Simulation summary

At the MACE-MPA-0 (machine-learned potential) level, Sr3BiS4 in I4/mmm shows a mean atomic volume of 27.0 Å3/atom.